Calculated properties

clean GaN(101̄0) surface, surface N atom (bonded to 3 Ga, and to Si of the adsorbate; 0.2 Å above the adsorbate-free surface's top heavy atom) beside intact adsorbed Si2Cl6, adsorbed at a surface density of 1.01 × 10¹⁴ per cm² by HSE06 ΔSCF on r2SCAN+rVV10 geometries (remark: its lab check passed, but had no case like this; partly dissociated, with a bond stretched by over 18%; at best metastable, as a reacted form is lower) -> E_B(N 1s) (adsorbate-free surface E_vac = 0, calibrated to one experimental line) 402.84 eV, ΔE_B(N 1s) relative to the substrate line 1.05 eV
SiH₂I₂* → SiH₂I* + I* on Si-terminated PtSi(011) (b < a < c) with 15.8 Si nm⁻² preadsorbed, periodic surface cell of 1.58 square nanometres by harmonic transition-state theory on RPBE//rev-vdW-DF2 (remark: the search may have missed a lower arrangement of the layer) -> log₁₀ of the surface reaction probability per collision from the gas phase at 300 °C -10.3
bilayer of H-MoSTe (S-Mo-Te from the bottom) on H-MoSTe (Te-Mo-S from the bottom) in AbA CbC stacking, stacking sequence read from the bottom up, capital letters denote anions by optB86b-vdW (remark: not checked against measurements) -> interlayer shear mode frequency in the rigid-layer approximation 19.1 cm-1, rigid-layer LBM frequency 28.6 cm-1
α-quartz SiO2 in P3221, S on O's site next to Zr on Si's site, in its lowest form at each charge by HSE06 hybrid DFT (remark: not checked against measurements) -> defect relaxation volume for q = 0 45.3 Å³, biaxial strain coefficient of the formation energy, (001) plane, tensile strain positive, charge state q = 0 -173 meV/%, rate of change of the formation energy with uniaxial-stress tensile strain along [100], q = 0, lowest value over orientations -121 meV/%, strain derivative of the defect formation energy for uniaxial stress along [100] (tensile strain positive), charge state 0, maximum over defect orientations -13 meV/%
bixbyite In2O3 in Ia-3, Te on O's site, net spin 0 μB at charge +2 and 1 μB at charge +1 by DD-r2SCAN (remark: one charge is never the lowest (negative U); such values missed their lab check) -> E_opt (vertical), electron photoionization to the conduction band from charge +1 2.11 eV
monoclinic hafnia in #14, silicon–zirconium complex (SiHf–ZrHf), charge +1, spin 1/2, about C1 symmetry, nucleus: Hf with 7 O at 2.02 to 2.27 Å, 2.15 Å from the atom with the most spin by PBEsol on HSE06 geometries (remark: the isotropic part lacks core polarization) -> A_iso(¹⁷⁷Hf) -6.81 MHz, axial part (A∥ − A_iso)/2 of the ¹⁷⁷Hf hyperfine tensor 0.69 MHz
4H-SiC in P63mc, As on Si's site next to F on C's site, 4H polytype, charge +1, spin 1/2, on the hexagonal site of Si and the quasi-cubic site of C, about C1 symmetry, nucleus: Si with 4 C at 1.88 to 1.90 Å, 3.11 Å from the atom with the most spin by DD-PBE0 on HSE06 geometries (remark: the isotropic part lacks core polarization) -> ²⁹Si a_iso -26.9 MHz, anisotropic part b of the silicon-29 hyperfine interaction (where A∥ = a + 2b) -2.00 MHz
monoclinic ZrO2 in P21/c, F on O's site next to Hf on Zr's site, charge 0, spin 1/2, on the O site with 3 Zr at a mean 2.09 Å, about C1 symmetry, nucleus: Zr with 7 O at 2.07 to 2.26 Å, 3.39 Å from the atom with the most spin by DD-PBE0 on HSE06 geometries (remark: hardly checked against measurements for such a metal; much of the isotropic part may be the PAW potential's error; the isotropic part is numerically unsure by about 3 MHz; the orbital term is left out, and may be large; the isotropic part lacks core polarization) -> ⁹¹Zr isotropic hyperfine coupling constant -5.61 MHz
indium(III) phosphide, cadmium–cadmium complex (CdIn–CdIn), charge -1, spin 1/2, about C2v symmetry, nucleus: P with 2 In at 2.52 Å and 2 Cd at 2.60 Å, with the most spin by HSE06 hybrid DFT (remark: probably depends on the cell's size) -> integrated spin magnetization in the atom's Voronoi volume 0.325 electrons, s-projected spin magnetization within the atom's PAW sphere 0.005 electrons, p-orbital spin population in the atom's PAW sphere 0.180 electrons
interstitial H in amorphous In-Ga-Zn oxide (In:Ga:Zn = 3:1:1), 168-atom sample no. 6 by HSE06 (relaxed in HSE06) + transition-state theory with r2SCAN prefactors (remark: a learned potential made the glass; the activation energy is too high, to judge by measurements) -> log10(D [cm²/s]) (q = +1, T = 100 °C) -20.1, log10(D [cm²/s]) (q = +1, T = 200 °C) -16.3, log10(D [cm²/s]) (q = +1, T = 300 °C) -13.8, log10(D [cm²/s]) (q = +1, T = 400 °C) -12.0
Si dangling bond (backed by three O) with added F near the interface of SiO2 on Si0.5Ge0.5(001) strained to Si, 3.2 Å into the a-SiO₂ from interface 2 by HSE06 hybrid DFT (remark: one site in one model; the site was built around H, so may be tight; a lower structure may be missing; not checked against measurements) -> binding energy with respect to atomic F (positive = exothermic binding), q = 0 → 0 6.95 eV, fluorine binding energy referenced to the free atom (Fermi energy at the Si₀.₅Ge₀.₅ valence-band maximum, positive if favourable) 6.95 eV, F binding energy relative to the gas-phase atom (positive when bound, E_F midway between the VBM and CBM of Si₀.₅Ge₀.₅) 6.95 eV, E_b vs. free F atom (E_F = E_c of Si₀.₅Ge₀.₅, > 0 if bound) 6.95 eV
C-type yttria, indium–vacancy complex (InY–VY), most stable configuration on the diffusion path by DFT (PBEsol) (remark: a rival form or path lies close; not checked against measurements) -> trace of the relaxation volume tensor for q = -3, E_F at the VBM 9.8 Å³, relaxation volume for q = -3, E_F at the CBM -2.5 Å³
alpha-aluminum oxide, silver interstitial (Agᵢ), charge +1, atom: Al with 6 O at 1.82 to 2.08 Å and 1 Ag at 2.25 Å, 2.3 Å from the defect by r2SCAN meta-GGA (remark: metastable, as the same atoms form a lower defect) -> ground-state q_Bader(Al) 2.48 e, defect-induced change in the Bader charge on aluminum -0.03 e
otherwise hydrogen-covered germanium (001)-(2×1) surface, reaction SbCl3(g) → SbCl2* + Cl* (dissociative adsorption) at the two atoms of one dimer (bare Ge and bare Ge), 2.56 nm² simulation cell by rev-vdW-DF2//r2SCAN+rVV10 (remark: not checked against measurements) -> E_ads of the unreacted molecule (negative = bound) -0.50 eV, reaction energy from separated reactants to product -1.83 eV
the reaction Ru(tmm)(CO)3* + O* → Ru(CO)3* + CH2C(CH2)CH2O* on Ru(10-11), tmm: trimethylenemethane by harmonic transition-state theory on rev-vdW-DF2 (remark: this method missed its lab check on barriers; only an estimate, as no saddle converged) -> log10 k_fwd (s⁻¹ per site, unit coverages) at 200 °C -4.4, log10 k_fwd (s⁻¹ per site, unit coverages) at 300 °C -1.4, log10 k_fwd (s⁻¹ per site, unit coverages) at 400 °C 0.8
free-standing (101) slab of tetragonal (P42/nmc) ZrO₂ with 6 cation layers, indices referred to a 3.6 × 3.6 × 5.2 Å cell, clean surfaces, 2 Ga substituting for Zr and 1 O vacancy per 45 Å² surface cell, dopants in the second cation layer from the surface by PBEsol on r2SCAN+rVV10 geometries (remark: the same calculation in r2SCAN+rVV10 missed its lab check; the doped film is only metastable with the dopants in the middle) -> segregation energy per Ga atom from the film center, negative if favored -0.330 eV per Ga
zinc(II) oxide, vanadium at the zinc position, charge +1, spin 1, about C3v symmetry, nucleus: Zn with 4 O at 1.95 to 2.04 Å, 3.22 Å from the atom with the most spin, mean of 3 alike by HSE06 hybrid DFT (remark: the isotropic part lacks core polarization) -> isotropic hyperfine coupling constant of ⁶⁷Zn 2.43 MHz, axial hyperfine parameter b(⁶⁷Zn) (where A∥ = a + 2b) 0.21 MHz
Y:Hf₀.₅Zr₀.₅O₂ in the antipolar Pbca phase, 12.5 cation% Y, with compensating V_O on 3.12% of O sites, in-plane lattice fixed to the polar phase's (111) plane at -2% biaxial strain, most stable orientation of this phase, one Hf₁₄Zr₁₄Y₄O₆₂ special quasirandom structure by DFT-LDA (remark: not checked against measurements) -> relative energy with respect to the ferroelectric Pca2_1 film 5.8 meV per formula unit
deprotonation of [Hf(C₂O₄)₂(H₂O)₄] in water to give [Hf(C₂O₄)₂(OH)(H₂O)₂]⁻, H₂O and H⁺, ligand, in any protonation state: oxalate by ωB97M-V/C-PCM//B3LYP-D4 with no outer waters and a literature proton hydration energy (remark: the same calculation in ωB97M-V/SMD missed its lab check) -> pKa value at 25 °C -7.1
Si(110) with H beyond one per top Si atom, the excess being 9.6 per nm², recoil ejection of SiH3 from the surface, 8.292 eV of recoil energy imparted along the outward normal to the entire SiH₃ moiety, attached via 1 Si–Si bond with its Si lying 2.44 Å beneath the topmost atom, 1.25 nm² simulation cell, 0 K, single run by r2SCAN molecular dynamics -> perpendicular kinetic energy E_⊥ of SiH₃ at 7.39 fs 7.87 eV, perpendicular kinetic energy E_⊥ of SiH₃ at 14.99 fs 7.12 eV, perpendicular kinetic energy E_⊥ of SiH₃ at 22.61 fs 6.75 eV, perpendicular kinetic energy E_⊥ of SiH₃ at 29.8 fs 6.64 eV, perpendicular kinetic energy E_⊥ of SiH₃ at 37.55 fs 6.54 eV, perpendicular kinetic energy E_⊥ of SiH₃ at 45.65 fs 6.30 eV
gas-phase dissociative ionization e⁻ + Hf(OMe)4(SMe2) → Hf(OMe)3(SMe2)⁺ + OCH3 + 2 e⁻ by PBE0-D3(BJ)//ωB97X-D3(BJ) (remark: not checked against measurements) -> E_th (thermochemical, 0 K) 9.02 eV
amorphous oxide of In and Zn in the atomic ratio 2:1, H atom (neighbours In at 1.86 Å (which has 5 O), Zn at 2.14 Å (4 O); nearest O at 2.62 and 2.85 Å) at an O vacancy holding one H (charge +1; as H on metal; the missing O was bonded to 2 In and 2 Zn; nearest metals Zn at 2.2 Å, Zn at 2.3 Å, In at 2.3 Å, In at 2.6 Å and In at 3.0 Å) by HSE06 on r2SCAN geometries (remark: such values missed their lab check, which had only other elements; a learned potential made the glass) -> electric quadrupole coupling constant C_Q of the ²H nucleus 0.041 MHz, EFG asymmetry parameter η 0.07
HI on (110)-oriented tetragonal MoSi₂ with a mixed Mo/Si terminating layer by detailed balance with unit sticking on optB88-vdW//rev-vdW-DF2 (remark: the same calculation in rev-vdW-DF2 missed its lab check on binding energies) -> log10 of the thermal desorption rate constant k_des in s⁻¹ at 200 °C 6.8, log10 of the thermal desorption rate constant k_des in s⁻¹ at 300 °C 8.1, log10 of the thermal desorption rate constant k_des in s⁻¹ at 400 °C 9.0
cleavage of the Si–O bond by aqueous HF₂⁻ in the Si(OSiH₃)F₂-OSiH₃ cluster model of SiO₂, etchant 1 mol dm⁻³, 1 additional explicit solvent water, associative mechanism by LC-ωPBE-D3(BJ)/SMD//B3LYP-D4 (remark: this method missed its lab check; with so few waters the separated reactants lie too high, so the etchant seems too reactive) -> Gibbs free energy of the product complex relative to the separated reactants at 25 °C -2.1 kJ mol⁻¹
gaseous Co(CO)2(NO)(NMe3), name: dicarbonyl(nitrosyl)(trimethylamine)cobalt by binary-encounter-Bethe (BEB) theory on Hartree-Fock orbitals with an ωB97M-V threshold (remark: not checked against measurements; its ionization threshold is unsure; spin-contaminated) -> Maxwellian electron-impact ionization rate coefficient at T_e = 2 eV 8e-16 m³/s, Maxwellian electron-impact ionization rate coefficient at T_e = 3 eV 4.2e-15 m³/s, Maxwellian electron-impact ionization rate coefficient at T_e = 5 eV 2.2e-14 m³/s, Maxwellian electron-impact ionization rate coefficient at T_e = 10 eV 1.2e-13 m³/s
vitreous ZrSiO₄, reaction Si-O + NH3 → Si-NH2 + H-O of one molecule with one Si-O bond, at one 1.68 Å bond picked for a low product, with the attacked Si bonded to 4 O, and the leaving O to 1 Si and 2 Zr at angles of 101° and 129° to the bond, before the molecule comes by r2SCAN+rVV10 (remark: a learned potential made the glass) -> Bader charge on the attacked Si atom 3.23 e, net atomic charge of the leaving O from Bader analysis -1.49 e
Mo(110)-(2×1) with 0.5 ML of O in threefold hollow sites, C atom (bonded to 3 H and C; C-C 1.53 Å; one of 3 alike) of intact adsorbed Hf(NEtMe)4, adsorbed at a surface density of 0.55 × 10¹⁴ per cm² by r2SCAN ΔSCF on r2SCAN+rVV10 geometries (remark: its lab check passed, but had no case like this; at best metastable, as a reacted form is lower) -> C 1s binding energy (referenced to the Fermi level, calibrated to one measured line) 284.58 eV
(0001)-oriented AlN with three-quarters of a monolayer of fluorine atoms, referenced to the topmost aluminum layer, surface Al atom (bonded to F and 3 N; 1.7 Å below the adsorbate-free surface's top heavy atom; one of 2 alike) beside intact adsorbed TiCl4, adsorbed at a surface density of 1.00 × 10¹⁴ per cm² by r2SCAN ΔSCF on r2SCAN+rVV10 geometries (remark: its lab check passed, but had no case like this; the slab has an unscreened polarization field; a bond of the surface opens) -> final-state (screening) contribution to the Al 2p3/2 binding energy shift from the substrate line 0.38 eV
polar orthorhombic (Pca21) ZrO2 with Tb on 18.8% of the cation sites and compensating vacancies on 4.69% of the O sites, stress-free, one quasi-random Zr26Tb6O61 cell, single domain, axis 1 the long one and 3 along the polarization as counted from fluorite by r2SCAN meta-GGA (remark: not checked against measurements; the polar phase is strongly distorted; a more distorted form of the stress-free polar phase is lower) -> elastic constant C44 64 GPa, elastic constant C55 53 GPa, elastic constant C66 72 GPa
gas-phase RuOF₄ + GeH₄ ligand-exchange product complex before dissociation into RuH(O)F₃ and GeH₃F, total electron spin 0 by r2SCAN-D4//ωB97X-D3(BJ) (ωB97X-V for some structures) (remark: not checked against measurements) -> ΔH(298 K) relative to separated reactants -105.7 kJ mol⁻¹
InGaZnO4 in P2/m, Ir on Ga's site, Ga and Zn ordered in rows, charge 0, spin 1, about Cs symmetry, nucleus: Ga with 5 O at 1.86 to 2.21 Å, 3.39 Å from the atom with the most spin, mean of 2 alike by r2SCAN on HSE06 geometries -> C_Q(⁶⁹Ga) 12.7 MHz, integrated spin magnetization in the atom's Voronoi volume 0.013 electrons
Pt/Ni(111) (single adatom, 1.5% biaxial compression) by RPBE -> d_min(adatom–Ni) at the lowest-energy adsorption site 2.43 Å, z_ad − z_top(clean) at the lowest-energy site 1.97 Å, Bader charge at the preferred adsorption site -0.38 e, Hirshfeld spin moment (absolute value) of the adsorbed atom at its global-minimum adsorption site 0.40 μB, hcp-site energy referenced to the fcc site 0.037 eV